Simulation summary

A neutral In vacancy (12-fold site) in Pd5In6 in C2/m (33-atom cell) was studied in SG4, where its density of states within about 0.4 eV of the Fermi energy equals 0.385 states/eV per atom. Within PBE0-1/3, InSc5YN7 in Cm is found to have a calculated largest gap near EF of 2.857 eV and a calculated gap between the highest occupied and lowest unoccupied levels of 2.857 eV. Within HSE, the In2La6N(111) surface in Fm-3m (5.8 Å film) (remark: doubtful: it includes the strain energy of another functional's geometry) is found to have a surface energy of 0.77 J m-2. Ta substituting for Sn in orthorhombic SrSnO3 in Pnma (1 in 8) was studied in r²SCAN, where its a-axis length equals 5.760 Å, its lattice constant b equals 8.121 Å, its unit cell dimension c equals 5.744 Å, its mean dopant-site bond length (CN = 6) equals 1.993 Å and its ΔV/V (per-atom volumes) equals 1.350 %.